DFT results

- Ir₁₆NiPt (C2/m): GFN1-xTB (tight binding) ΔE_mix vs. I4/mmm Ir₈Pt and I4/mmm Ir₈Ni -1.920 meV/atom